Simulation summary

When an O atom (neighbours Ga at 1.81 Å (which has 4 O), Zn at 1.88 Å (4 O), Zn at 2.05 Å (4 O); 2.63 Å from the defect) at an O vacancy (charge +2; the missing O was bonded to 2 In and 1 Ga; nearest metals In at 2.3 Å, Ga at 2.7 Å, In at 2.8 Å, Ga at 3.1 Å and Ga at 3.3 Å) in In-Ga-Zn oxide (amorphous, 1:4:1 metal atomic ratio) (broadening of 1 eV, energy axis shifted so the ZnO peak matches experiment) is calculated with r²SCAN with a full core hole (remark: such values missed their lab check; a learned potential made the glass), the O K-edge absorption onset at a cross section of 0.25 Mb is 531.57 eV, the E_centroid (O K-edge XAS, 528–548 eV) is 538.57 eV, the E_peak (O K-edge XAS, peak 1 of 4) is 534.4 eV, the photon energy of O K-edge absorption peak 2 of 4 is 537.6 eV, the hν at O K-edge XAS peak 3 of 4 is 544.1 eV and the location of the 4th of 4 maxima in the O K-edge absorption cross-section is 546.2 eV.
When an O atom (neighbours In at 2.07 Å (which has 5 O), In at 2.08 Å (5 O), In at 2.09 Å (5 O)) in In-Ga-Zn oxide (amorphous, 2:1:2 metal atomic ratio) (no defects, quench #5, broadening = 1 eV, energy calibrated to expt. ZnO peak) is calculated with r²SCAN with a full core hole (remark: such values missed their lab check; a learned potential made the glass), the O K-edge absorption onset at a cross section of 0.25 Mb is 531.31 eV, the E_centroid (O K-edge XAS, 528–548 eV) is 538.74 eV, the E_peak (O K-edge XAS, peak 1 of 3) is 532.8 eV, the photon energy of O K-edge absorption peak 2 of 3 is 539.3 eV and the hν at O K-edge XAS peak 3 of 3 is 546.2 eV.
We ran LAK with a full core hole on r²SCAN geometries on an O atom (neighbours Ga at 1.95 Å (which has 4 O), Ga at 1.95 Å (4 O), Ga at 1.97 Å (3 O), Zn at 2.20 Å (4 O); 2.59 Å from the defect) at an O vacancy (charge 0; the missing O was bonded to 2 Ga and 2 Zn; nearest metals Ga at 1.6 Å, Ga at 1.7 Å, Zn at 2.6 Å, Zn at 2.8 Å and Zn at 3.3 Å) in a-Ga-Zn-O (cation ratio Ga:Zn = 1:2) (broadening of 1 eV, energy axis shifted so the ZnO peak matches experiment) (remark: such values missed their lab check; a learned potential made the glass; includes a lasting rearrangement of the glass) and found that its O K-edge absorption onset at a cross section of 0.25 Mb is 533.29 eV, its E_centroid (O K-edge XAS, 528–548 eV) is 538.40 eV and its photon energy at the only peak of the oxygen K-edge X-ray absorption spectrum is 535.5 eV.
We ran LAK with a full core hole on r²SCAN geometries on an O atom (neighbours Ga at 1.83 Å (which has 4 O), Ga at 1.84 Å (4 O), In at 2.33 Å (4 O); 3.62 Å from the defect) at an O vacancy (charge 0; the missing O was bonded to 1 In, 1 Ga and 1 Zn; nearest metals Zn at 1.5 Å, In at 1.6 Å, Ga at 2.6 Å, Ga at 3.3 Å and In at 3.7 Å) in amorphous InGaZnO4 cooled from the melt at 3 K/ps (broadening of 1 eV, energy axis shifted so the ZnO peak matches experiment) (remark: such values missed their lab check; a learned potential made the glass) and found that its O K-edge absorption onset at a cross section of 0.25 Mb is 532.13 eV, its E_centroid (O K-edge XAS, 528–548 eV) is 538.74 eV, its E_peak (O K-edge XAS, peak 1 of 3) is 534.8 eV, its photon energy of O K-edge absorption peak 2 of 3 is 537.7 eV and its hν at O K-edge XAS peak 3 of 3 is 543.2 eV.
When an O atom (neighbours Ga at 1.89 Å (which has 4 O), Ga at 1.95 Å (5 O), In at 2.31 Å (6 O), In at 2.57 Å (6 O)) in a-In-Ga-O (cation ratio In:Ga = 1:5) (no defects, quench #7, broadening = 1 eV, energy calibrated to expt. ZnO peak) is calculated with LAK with a full core hole on r²SCAN geometries (remark: such values missed their lab check; a learned potential made the glass), the O K-edge absorption onset at a cross section of 0.25 Mb is 532.31 eV, the E_centroid (O K-edge XAS, 528–548 eV) is 538.56 eV, the E_peak (O K-edge XAS, peak 1 of 2) is 533.6 eV and the photon energy of O K-edge absorption peak 2 of 2 is 539.9 eV.
We ran r²SCAN with a full core hole on an O atom (neighbours Ga at 1.90 Å (which has 3 O), In at 2.10 Å (6 O), In at 2.17 Å (6 O); 2.13 Å from the defect) at an O vacancy (charge 0; the missing O was bonded to 1 In and 2 Ga; nearest metals Ga at 1.5 Å, Ga at 1.7 Å, In at 2.3 Å, In at 3.5 Å and In at 3.6 Å) in a-In-Ga-O (cation ratio In:Ga = 1:1) (broadening of 1 eV, energy axis shifted so the ZnO peak matches experiment) (remark: such values missed their lab check; a learned potential made the glass) and found that its O K-edge absorption onset at a cross section of 0.25 Mb is 531.09 eV, its E_centroid (O K-edge XAS, 528–548 eV) is 538.44 eV, its E_peak (O K-edge XAS, peak 1 of 4) is 533.1 eV, its photon energy of O K-edge absorption peak 2 of 4 is 537.5 eV, its hν at O K-edge XAS peak 3 of 4 is 539.7 eV and its location of the 4th of 4 maxima in the O K-edge absorption cross-section is 545.5 eV.
We ran r²SCAN with half a core hole on an O atom (of a hydroxyl; neighbours Zn at 1.96 Å (which has 4 O), Zn at 2.00 Å (4 O), Zn at 2.21 Å (4 O); H at 0.979 Å; 0.98 Å from the defect) at interstitial H (charge +1; as a hydroxyl; nearest metals Zn at 2.4 Å, Zn at 2.4 Å, Zn at 2.6 Å, Ga at 2.8 Å and Zn at 2.8 Å) in In-Ga-Zn oxide (amorphous, 1:3:6 metal atomic ratio) (broadening of 1 eV, energy axis shifted so the ZnO peak matches experiment) (remark: such values missed their lab check; a learned potential made the glass; includes a lasting rearrangement of the glass) and found that its O K-edge absorption onset at a cross section of 0.25 Mb is 534.25 eV, its E_centroid (O K-edge XAS, 528–548 eV) is 540.06 eV, its E_peak (O K-edge XAS, peak 1 of 2) is 537.1 eV and its photon energy of O K-edge absorption peak 2 of 2 is 539.2 eV.
When an O atom (neighbours Ga at 1.93 Å (which has 4 O), Zn at 1.97 Å (4 O), Ga at 2.00 Å (4 O), In at 2.21 Å (5 O); 2.47 Å from the defect) at an O vacancy (charge +2; the missing O was bonded to 2 In, 1 Ga and 1 Zn; nearest metals Ga at 2.0 Å, In at 2.1 Å, Zn at 2.2 Å, In at 2.2 Å and In at 3.4 Å) in In-Ga-Zn oxide (amorphous, 3:2:1 metal atomic ratio) (broadening of 1 eV, energy axis shifted so the ZnO peak matches experiment) is calculated with r²SCAN with half a core hole (remark: such values missed their lab check; a learned potential made the glass), the O K-edge absorption onset at a cross section of 0.25 Mb is 532.88 eV, the E_centroid (O K-edge XAS, 528–548 eV) is 538.78 eV and the photon energy at the only peak of the oxygen K-edge X-ray absorption spectrum is 536.3 eV.
We ran LAK with a full core hole on r²SCAN geometries on an O atom (neighbours Ga at 1.86 Å (which has 5 O), In at 2.09 Å (5 O), In at 2.10 Å (5 O)) in a-In-Ga-O (cation ratio In:Ga = 1:2) (no defects, quench #3, broadening = 1 eV, energy calibrated to expt. ZnO peak) (remark: such values missed their lab check; a learned potential made the glass) and found that its O K-edge absorption onset at a cross section of 0.25 Mb is 531.74 eV, its E_centroid (O K-edge XAS, 528–548 eV) is 538.64 eV, its E_peak (O K-edge XAS, peak 1 of 5) is 533.2 eV, its photon energy of O K-edge absorption peak 2 of 5 is 535.2 eV, its hν at O K-edge XAS peak 3 of 5 is 538.1 eV and its location of the 4th of 5 maxima in the O K-edge absorption cross-section is 543.4 eV.
When an O atom (neighbours Ga at 1.86 Å (which has 4 O), Zn at 2.02 Å (4 O), In at 2.24 Å (5 O), In at 2.43 Å (6 O); 2.14 Å from the defect) at an O vacancy (charge +2; the missing O was bonded to 2 In and 1 Ga; nearest metals In at 2.0 Å, Ga at 2.1 Å, In at 2.7 Å, Zn at 3.1 Å and Ga at 3.1 Å) in In-Ga-Zn oxide (amorphous, 4:1:1 metal atomic ratio) (broadening of 1 eV, energy axis shifted so the ZnO peak matches experiment) is calculated with r²SCAN with a full core hole (remark: such values missed their lab check; a learned potential made the glass), the O K-edge absorption onset at a cross section of 0.25 Mb is 531.78 eV, the E_centroid (O K-edge XAS, 528–548 eV) is 538.40 eV, the E_peak (O K-edge XAS, peak 1 of 4) is 534.2 eV, the photon energy of O K-edge absorption peak 2 of 4 is 535.5 eV, the hν at O K-edge XAS peak 3 of 4 is 538.2 eV and the location of the 4th of 4 maxima in the O K-edge absorption cross-section is 546.9 eV.
When an O atom (of a hydroxyl; neighbours In at 2.12 Å (which has 6 O), In at 2.12 Å (6 O); H at 0.966 Å; 0.97 Å from the defect) at interstitial H (charge +1; as a hydroxyl; nearest metals In at 2.5 Å, In at 2.5 Å, Ga at 2.5 Å, Ga at 2.5 Å and In at 2.9 Å) in amorphous In-Ga-Zn oxide (In:Ga:Zn = 2:1:1) (1 eV broadening, energy scale calibrated to ZnO's measured peak) is calculated with r²SCAN with a full core hole (remark: such values missed their lab check; a learned potential made the glass), the O K-edge absorption onset at a cross section of 0.25 Mb is 533.70 eV, the E_centroid (O K-edge XAS, 528–548 eV) is 539.30 eV, the E_peak (O K-edge XAS, peak 1 of 3) is 535.6 eV, the photon energy of O K-edge absorption peak 2 of 3 is 539.6 eV and the hν at O K-edge XAS peak 3 of 3 is 541.1 eV.
When an O atom (neighbours Ga at 1.88 Å (which has 5 O), Ga at 1.98 Å (6 O), In at 2.18 Å (5 O), In at 2.50 Å (4 O); 2.75 Å from the defect) at an O vacancy (charge 0; the missing O was bonded to 4 In; nearest metals In at 1.6 Å, In at 2.2 Å, In at 2.2 Å, In at 2.6 Å and In at 3.6 Å) in a-In-Ga-O (cation ratio In:Ga = 2:1) (broadening of 1 eV, energy axis shifted so the ZnO peak matches experiment) is calculated with LAK with a full core hole on r²SCAN geometries (remark: such values missed their lab check; a learned potential made the glass), the O K-edge absorption onset at a cross section of 0.25 Mb is 531.66 eV, the E_centroid (O K-edge XAS, 528–548 eV) is 538.80 eV, the E_peak (O K-edge XAS, peak 1 of 3) is 534.9 eV, the photon energy of O K-edge absorption peak 2 of 3 is 537.3 eV and the hν at O K-edge XAS peak 3 of 3 is 541.6 eV.
We ran r²SCAN with half a core hole on an O atom (of a hydroxyl; neighbours In at 2.16 Å (which has 6 O), In at 2.25 Å (5 O); H at 0.981 Å; 0.98 Å from the defect) at interstitial H (charge +1; as a hydroxyl; nearest metals In at 2.6 Å, In at 2.6 Å, In at 2.6 Å, In at 2.8 Å and In at 3.4 Å) in a-In-Zn-O (cation ratio In:Zn = 5:1) (broadening of 1 eV, energy axis shifted so the ZnO peak matches experiment) (remark: such values missed their lab check; a learned potential made the glass) and found that its O K-edge absorption onset at a cross section of 0.25 Mb is 532.83 eV, its E_centroid (O K-edge XAS, 528–548 eV) is 539.78 eV, its E_peak (O K-edge XAS, peak 1 of 3) is 534.6 eV, its photon energy of O K-edge absorption peak 2 of 3 is 540.3 eV and its hν at O K-edge XAS peak 3 of 3 is 545.0 eV.
When an O atom (of a hydroxyl; neighbours Ga at 1.88 Å (which has 4 O), Ga at 1.96 Å (5 O); H at 0.982 Å; 0.98 Å from the defect) at interstitial H (charge +1; as a hydroxyl; nearest metals Ga at 2.5 Å, Ga at 2.5 Å, Ga at 2.7 Å, Ga at 2.9 Å and Ga at 3.1 Å) in amorphous-phase Ga2O3 (broadening of 1 eV, energy axis shifted so the ZnO peak matches experiment) is calculated with r²SCAN with a full core hole (remark: such values missed their lab check; a learned potential made the glass), the O K-edge absorption onset at a cross section of 0.25 Mb is 534.17 eV, the E_centroid (O K-edge XAS, 528–548 eV) is 540.04 eV, the E_peak (O K-edge XAS, peak 1 of 4) is 535.5 eV, the photon energy of O K-edge absorption peak 2 of 4 is 538.2 eV, the hν at O K-edge XAS peak 3 of 4 is 544.0 eV and the location of the 4th of 4 maxima in the O K-edge absorption cross-section is 547.2 eV.
We ran r²SCAN with a full core hole on an O atom (of a hydroxyl; neighbours Zn at 2.03 Å (which has 5 O), Zn at 2.05 Å (4 O), In at 2.26 Å (6 O); H at 0.969 Å; 0.97 Å from the defect) at interstitial H (charge +1; as a hydroxyl; nearest metals Zn at 2.4 Å, Zn at 2.4 Å, Zn at 2.5 Å, Zn at 2.6 Å and In at 2.8 Å) in a-In-Zn-O (cation ratio In:Zn = 1:2) (broadening of 1 eV, energy axis shifted so the ZnO peak matches experiment) (remark: such values missed their lab check; a learned potential made the glass) and found that its O K-edge absorption onset at a cross section of 0.25 Mb is 533.22 eV, its E_centroid (O K-edge XAS, 528–548 eV) is 539.26 eV, its E_peak (O K-edge XAS, peak 1 of 3) is 535.3 eV, its photon energy of O K-edge absorption peak 2 of 3 is 537.0 eV and its hν at O K-edge XAS peak 3 of 3 is 538.9 eV.
When an O atom (of a hydroxyl; neighbours Ga at 1.89 Å (which has 4 O), Ga at 2.14 Å (5 O); H at 0.979 Å; 0.98 Å from the defect) at interstitial H (charge +1; as a hydroxyl; nearest metals Ga at 2.3 Å, Ga at 2.6 Å, Ga at 2.7 Å, Ga at 3.1 Å and Ga at 3.3 Å) in a-Ga-Zn-O (cation ratio Ga:Zn = 2:1) (broadening of 1 eV, energy axis shifted so the ZnO peak matches experiment) is calculated with r²SCAN with half a core hole (remark: such values missed their lab check; a learned potential made the glass; includes a lasting rearrangement of the glass), the O K-edge absorption onset at a cross section of 0.25 Mb is 533.89 eV, the E_centroid (O K-edge XAS, 528–548 eV) is 540.13 eV, the E_peak (O K-edge XAS, peak 1 of 2) is 536.8 eV and the photon energy of O K-edge absorption peak 2 of 2 is 540.1 eV.
When an O atom (neighbours Ga at 1.79 Å (which has 4 O), Ga at 1.86 Å (4 O), Ga at 2.02 Å (5 O)) in In-Ga-Zn oxide (amorphous, 1:3:2 metal atomic ratio) (no defects, quench #6, broadening = 1 eV, energy calibrated to expt. ZnO peak) is calculated with LAK with a full core hole on r²SCAN geometries (remark: such values missed their lab check; a learned potential made the glass), the O K-edge absorption onset at a cross section of 0.25 Mb is 532.86 eV, the E_centroid (O K-edge XAS, 528–548 eV) is 538.79 eV, the E_peak (O K-edge XAS, peak 1 of 3) is 535.0 eV, the photon energy of O K-edge absorption peak 2 of 3 is 538.8 eV and the hν at O K-edge XAS peak 3 of 3 is 540.9 eV.
We ran r²SCAN with half a core hole on an O atom (of a hydroxyl; neighbours Ga at 1.96 Å (which has 5 O), Ga at 1.97 Å (5 O); H at 1.005 Å; 1.01 Å from the defect) at interstitial H (charge +1; as a hydroxyl; nearest metals Ga at 2.3 Å, Ga at 2.4 Å, Ga at 2.5 Å, Ga at 2.6 Å and Ga at 3.4 Å) in a-Ga-Zn-O (cation ratio Ga:Zn = 5:1) (broadening of 1 eV, energy axis shifted so the ZnO peak matches experiment) (remark: such values missed their lab check; a learned potential made the glass; includes a lasting rearrangement of the glass) and found that its O K-edge absorption onset at a cross section of 0.25 Mb is 533.75 eV, its E_centroid (O K-edge XAS, 528–548 eV) is 540.56 eV, its E_peak (O K-edge XAS, peak 1 of 3) is 535.8 eV, its photon energy of O K-edge absorption peak 2 of 3 is 537.3 eV and its hν at O K-edge XAS peak 3 of 3 is 540.8 eV.
We ran r²SCAN with half a core hole on an O atom (of a hydroxyl; neighbours Zn at 1.94 Å (which has 4 O), In at 2.07 Å (6 O); H at 1.001 Å; 1.0 Å from the defect) at interstitial H (charge +1; as a hydroxyl; nearest metals Zn at 2.4 Å, Zn at 2.5 Å, In at 2.6 Å, In at 2.9 Å and Zn at 2.9 Å) in a-In-Zn-O (cation ratio In:Zn = 1:3) (broadening of 1 eV, energy axis shifted so the ZnO peak matches experiment) (remark: such values missed their lab check; a learned potential made the glass; includes a lasting rearrangement of the glass) and found that its O K-edge absorption onset at a cross section of 0.25 Mb is 533.19 eV, its E_centroid (O K-edge XAS, 528–548 eV) is 540.22 eV and its photon energy at the only peak of the oxygen K-edge X-ray absorption spectrum is 541.2 eV.
When an O atom (neighbours Ga at 1.90 Å (which has 4 O), Zn at 2.07 Å (4 O), Zn at 2.19 Å (4 O), In at 2.28 Å (5 O)) in In-Ga-Zn oxide (amorphous, 5:1:6 metal atomic ratio) (no defects, quench #5, broadening = 1 eV, energy calibrated to expt. ZnO peak) is calculated with r²SCAN with half a core hole (remark: such values missed their lab check; a learned potential made the glass), the O K-edge absorption onset at a cross section of 0.25 Mb is 531.64 eV, the E_centroid (O K-edge XAS, 528–548 eV) is 538.28 eV and the photon energy at the only peak of the oxygen K-edge X-ray absorption spectrum is 537.5 eV.
When an O atom (neighbours In at 2.09 Å (which has 5 O), In at 2.17 Å (5 O), In at 2.19 Å (6 O), In at 2.35 Å (6 O)) in a-In-Zn-O (cation ratio In:Zn = 2:1) (no defects, quench #7, broadening = 1 eV, energy calibrated to expt. ZnO peak) is calculated with LAK with a full core hole on r²SCAN geometries (remark: such values missed their lab check; a learned potential made the glass), the O K-edge absorption onset at a cross section of 0.25 Mb is 531.61 eV, the E_centroid (O K-edge XAS, 528–548 eV) is 538.37 eV, the E_peak (O K-edge XAS, peak 1 of 3) is 533.4 eV, the photon energy of O K-edge absorption peak 2 of 3 is 536.3 eV and the hν at O K-edge XAS peak 3 of 3 is 538.4 eV.
We ran r²SCAN with half a core hole on an O atom (neighbours Zn at 2.02 Å (which has 3 O), Zn at 2.05 Å (4 O), Zn at 2.08 Å (4 O), Zn at 2.11 Å (4 O), Zn at 2.17 Å (4 O); 2.75 Å from the defect) at an O vacancy (charge 0; the missing O was bonded to 4 Zn; nearest metals Zn at 1.7 Å, Zn at 1.8 Å, Zn at 1.9 Å, Zn at 2.1 Å and Zn at 3.2 Å) in a-In-Zn-O (cation ratio In:Zn = 1:5) (broadening of 1 eV, energy axis shifted so the ZnO peak matches experiment) (remark: such values missed their lab check; a learned potential made the glass; it may ionize in a larger cell) and found that its O K-edge absorption onset at a cross section of 0.25 Mb is 531.66 eV, its E_centroid (O K-edge XAS, 528–548 eV) is 538.36 eV, its E_peak (O K-edge XAS, peak 1 of 3) is 535.6 eV, its photon energy of O K-edge absorption peak 2 of 3 is 536.8 eV and its hν at O K-edge XAS peak 3 of 3 is 544.5 eV.
We ran LAK with a full core hole on r²SCAN geometries on an O atom (neighbours Zn at 1.90 Å (which has 4 O), Zn at 1.97 Å (4 O), Zn at 2.01 Å (4 O), In at 2.07 Å (5 O); 2.3 Å from the defect) at an O vacancy (charge +2; the missing O was bonded to 2 In and 2 Zn; nearest metals In at 2.2 Å, Zn at 2.3 Å, Zn at 2.5 Å, In at 2.7 Å and Zn at 2.9 Å) in amorphous In-Zn oxide (In:Zn = 1:1) (1 eV broadening, energy scale calibrated to ZnO's measured peak) (remark: such values missed their lab check; a learned potential made the glass; includes a lasting rearrangement of the glass) and found that its O K-edge absorption onset at a cross section of 0.25 Mb is 531.85 eV, its E_centroid (O K-edge XAS, 528–548 eV) is 538.72 eV, its E_peak (O K-edge XAS, peak 1 of 3) is 536.5 eV, its photon energy of O K-edge absorption peak 2 of 3 is 540.3 eV and its hν at O K-edge XAS peak 3 of 3 is 546.4 eV.
When an O atom (of a hydroxyl; neighbours Zn at 2.02 Å (which has 4 O), Zn at 2.11 Å (5 O), Zn at 2.12 Å (4 O); H at 0.968 Å; 0.97 Å from the defect) at interstitial H (charge +1; as a hydroxyl; nearest metals Zn at 2.3 Å, Zn at 2.4 Å, Zn at 2.5 Å, Zn at 2.7 Å and Zn at 2.7 Å) in a-Ga-Zn-O (cation ratio Ga:Zn = 1:5) (broadening of 1 eV, energy axis shifted so the ZnO peak matches experiment) is calculated with r²SCAN with half a core hole (remark: such values missed their lab check; a learned potential made the glass; includes a lasting rearrangement of the glass), the O K-edge absorption onset at a cross section of 0.25 Mb is 533.73 eV, the E_centroid (O K-edge XAS, 528–548 eV) is 540.07 eV, the E_peak (O K-edge XAS, peak 1 of 2) is 536.8 eV and the photon energy of O K-edge absorption peak 2 of 2 is 542.0 eV.